Computed values

Task: estimate the HSE06 on r²SCAN geometries result for an O atom (bonded to 2 Ga at 1.81 to 1.82 Å) in amorphous ternary oxide containing indium and gallium in a mole ratio of 1 to 5 (no defects, quench #8) (remark: such values missed their lab check; a learned potential made the glass; the sign means little, as η is near 1).
Answer: NQCC C_Q for ¹⁷O -5.21 MHz

Task: estimate the r²SCAN result for an O atom (bonded to 1 In, 2 Ga and 1 Zn; 3.71 Å from the defect) at two interstitial H from a split H2 (charge 0; as one H on metal and a hydroxyl; the metals nearest to either H are Zn at 1.7 Å, Zn at 1.8 Å, Ga at 2.3 Å, Zn at 2.5 Å and In at 2.7 Å) in non-crystalline In–Ga–Zn oxide with [In]:[Ga]:[Zn] = 1:3:6 (remark: such values missed their lab check; a learned potential made the glass).
Answer: NQCC C_Q for ¹⁷O -2.29 MHz and electric field gradient asymmetry parameter 0.77

Q: What does LAK on r²SCAN geometries give for an O atom (bonded to 2 In and 2 Zn; 3.70 Å from the defect) at interstitial H (charge +1; as a hydroxyl; nearest metals Zn at 2.4 Å, Zn at 2.5 Å, Zn at 2.5 Å, Zn at 2.7 Å and In at 3.2 Å) in non-crystalline In–Ga–Zn oxide with [In]:[Ga]:[Zn] = 1:1:4 (remark: such values missed their lab check; a learned potential made the glass)?
A: The NQCC C_Q for ¹⁷O is -2.54 MHz.

Q: What does LAK on r²SCAN geometries give for an O atom (bonded to 1 Ga and 3 Zn; 3.17 Å from the defect) at an O vacancy (charge +2; the missing O was bonded to 2 Ga and 1 Zn; nearest metals Ga at 2.0 Å, Ga at 2.1 Å, Zn at 2.5 Å, Ga at 3.3 Å and Ga at 3.4 Å) in amorphous Ga-Zn oxide (Ga:Zn = 1:1) (remark: such values missed their lab check; a learned potential made the glass)?
A: The NQCC C_Q for ¹⁷O is -3.38 MHz.

Task: estimate the HSE06 on r²SCAN geometries result for an O atom (bonded to 2 In and 2 Zn; 2.97 Å from the defect) at an O vacancy (charge 0; the missing O was bonded to 2 In and 2 Zn; nearest metals Zn at 1.7 Å, In at 2.1 Å, In at 2.1 Å, Zn at 2.7 Å and Zn at 3.3 Å) in amorphous In-Zn oxide (In:Zn = 1:2) (remark: such values missed their lab check; a learned potential made the glass; it may ionize in a larger cell).
Answer: NQCC C_Q for ¹⁷O 2.46 MHz

Task: estimate the LAK on r²SCAN geometries result for an O atom (bonded to 2 In and 1 Ga; 2.75 Å from the defect) at an O vacancy (charge 0; the missing O was bonded to 2 In, 1 Ga and 1 Zn; nearest metals In at 1.4 Å, Ga at 1.7 Å, In at 2.5 Å, Zn at 2.6 Å and In at 3.5 Å) in non-crystalline In–Ga–Zn oxide with [In]:[Ga]:[Zn] = 10:1:1 (remark: such values missed their lab check; a learned potential made the glass).
Answer: NQCC C_Q for ¹⁷O 4.29 MHz

Q: What does HSE06 on r²SCAN geometries give for an O atom (bonded to 1 In and 2 Ga; 2.91 Å from the defect) at an O vacancy (charge 0; the missing O was bonded to 1 In, 2 Ga and 1 Zn; nearest metals Ga at 1.5 Å, Zn at 1.8 Å, In at 2.3 Å, Ga at 2.8 Å and Zn at 3.1 Å) in amorphous In-Ga-Zn oxide (In:Ga:Zn = 1:4:1) (remark: such values missed their lab check; a learned potential made the glass; the sign means little, as η is near 1)?
A: The NQCC C_Q for ¹⁷O is 6.13 MHz.

Q: What does HSE06 on r²SCAN geometries give for an O atom (bonded to 2 Ga and 1 Zn at 1.80 to 2.00 Å) in amorphous InGaZnO4 (cooled at 3 K/ps) (defect-free, quenched sample 6) (remark: such values missed their lab check; a learned potential made the glass)?
A: The NQCC C_Q for ¹⁷O is 5.54 MHz.

Task: estimate the HSE06 on r²SCAN geometries result for an O atom (bonded to 2 Ga and 1 Zn; 3.09 Å from the defect) at an O vacancy (charge +2; the missing O was bonded to 2 Ga and 2 Zn; nearest metals Ga at 2.1 Å, Zn at 2.2 Å, Ga at 2.4 Å, Ga at 3.5 Å and Zn at 3.5 Å) in amorphous ternary oxide containing gallium and zinc in a mole ratio of 2 to 1 (remark: such values missed their lab check; a learned potential made the glass; includes a lasting rearrangement of the glass; the sign means little, as η is near 1).
Answer: NQCC C_Q for ¹⁷O -4.92 MHz

Q: What does HSE06 on r²SCAN geometries give for an O atom (bonded to 1 In and 2 Ga; 3.24 Å from the defect) at interstitial H (charge -1; as H on metal; nearest metals Ga at 1.5 Å, In at 2.3 Å, Ga at 3.2 Å, In at 3.3 Å and Ga at 3.3 Å) in amorphous In-Ga oxide (In:Ga = 1:1) (remark: such values missed their lab check; a learned potential made the glass; usually not the lowest form at this charge)?
A: The NQCC C_Q for ¹⁷O is 5.92 MHz.

Q: What does r²SCAN give for an O atom (bonded to 4 Zn; 3.41 Å from the defect) at interstitial H (charge +1; as a hydroxyl; nearest metals Zn at 2.3 Å, Zn at 2.3 Å, Zn at 2.6 Å, Zn at 2.9 Å and In at 3.0 Å) in amorphous ternary oxide containing indium and zinc in a mole ratio of 1 to 1 (remark: such values missed their lab check; a learned potential made the glass)?
A: The NQCC C_Q for ¹⁷O is 1.92 MHz and the electric field gradient asymmetry parameter is 0.80.

Q: What does LAK on r²SCAN geometries give for an O atom (bonded to 1 In, 1 Ga and 1 Zn; 3.94 Å from the defect) at an O vacancy holding two H (charge 0; as two H on metals; the missing O was bonded to 2 In and 2 Zn; nearest metals In at 2.2 Å, In at 2.2 Å, Zn at 2.4 Å, Zn at 3.1 Å and Zn at 3.1 Å) in non-crystalline In–Ga–Zn oxide with [In]:[Ga]:[Zn] = 2:1:3 (remark: such values missed their lab check; a learned potential made the glass)?
A: The NQCC C_Q for ¹⁷O is 4.45 MHz.

Task: estimate the r²SCAN result for an O atom (bonded to 3 Ga at 1.85 to 1.96 Å) in amorphous ternary oxide containing gallium and zinc in a mole ratio of 5 to 1 (no defects, quench #3) (remark: such values missed their lab check; a learned potential made the glass).
Answer: NQCC C_Q for ¹⁷O 6.17 MHz and electric field gradient asymmetry parameter 0.16

Task: estimate the LAK on r²SCAN geometries result for an O atom (bonded to 4 Zn; 3.04 Å from the defect) at an O vacancy (charge +2; the missing O was bonded to 1 In and 3 Zn; nearest metals Zn at 2.2 Å, In at 2.3 Å, Zn at 2.3 Å, Zn at 2.5 Å and Zn at 3.3 Å) in amorphous ternary oxide containing indium and zinc in a mole ratio of 1 to 5 (remark: such values missed their lab check; a learned potential made the glass).
Answer: NQCC C_Q for ¹⁷O 2.15 MHz

Q: What does HSE06 on r²SCAN geometries give for an O atom (neighbours Ga at 1.85 Å (which has 4 O), Ga at 1.88 Å (4 O), Zn at 1.97 Å (4 O); 2.4 Å from the defect) at interstitial H (charge -1; as H on metal; nearest metals Zn at 1.6 Å, Zn at 2.0 Å, Zn at 2.4 Å, Ga at 2.5 Å and Ga at 2.9 Å) in amorphous ternary oxide containing gallium and zinc in a mole ratio of 1 to 2 (remark: such values missed their lab check; a learned potential made the glass; usually not the lowest form at this charge; includes a lasting rearrangement of the glass)?
A: The NQCC C_Q for ¹⁷O is 4.48 MHz and the electric field gradient asymmetry parameter is 0.49.

Task: estimate the r²SCAN result for an O atom (bonded to 3 Ga; 3.54 Å from the defect) at an O vacancy holding one H (charge -1; as H on metal; the missing O was bonded to 3 Ga; nearest metals Ga at 1.4 Å, Ga at 1.7 Å, Ga at 2.1 Å, Ga at 3.1 Å and Ga at 3.5 Å) in non-crystalline Ga$_2$O$_3$ (remark: such values missed their lab check; a learned potential made the glass; metals trap two of the electrons).
Answer: NQCC C_Q for ¹⁷O 5.32 MHz and electric field gradient asymmetry parameter 0.79